DFT results

NbW2Mo [#12], C2/m order with 67% unlike pairs by PET-OMAD-S (machine-learned potential) → formation energy -0.04 eV per atom